Calculated properties

[r2SCAN+rVV10] Cs6HCl2F3 (C2/m): electron effective mass along b = 0.62 m0, me* (10° from [001]) = 0.72 m0, me* at 10° from the (100) plane normal = 0.82 m0